Q: What does transition-state theory on ωB97M-V//r2SCAN+rVV10 give for the reaction Ru(dmpd)* + H2 → RuH(dmpd)* + H* (with that H on an atom that held the fragment) on amorphous HfO2 with 6.7 OH per nm², carrying the product of O-H* + Ru(dmpd)2 → O-Ru(dmpd)* + Hdmpd (1.19 nm² cell, gas at 10 Pa) (remark: not checked against measurements; one patch of a glass that a learned potential made; the precursor's own reaction is doubtful)?
A: The log10 of the rate constant of the reaction from the adsorbed state in s⁻¹ (250 °C) is 4.5.